First-principles data

Within HSE06, as a correction to r2SCAN+rVV10, ordered AgAlSe1.5S0.5(110) (space group C2) (remark: from the mean of two faces 0.3 eV apart) is found to have an ionisation energy by HSE06 of 6.36 eV and an electron affinity by HSE06 at the most stable face of 3.73 eV.
Within r2SCAN, Mn7InN2 (space group P4/mmm) is found to have a shear modulus of 70 GPa and a Young's modulus of 173 GPa.
Within r2SCAN, Y24Al7TcO48 (space group P1) (remark: the magnetic order is undecided) is found to have a net moment of 0.03 μB per atom.
Within r2SCAN, InNbTeO5(TeO3) (space group Pca21) is found to have a bulk modulus of 77 GPa.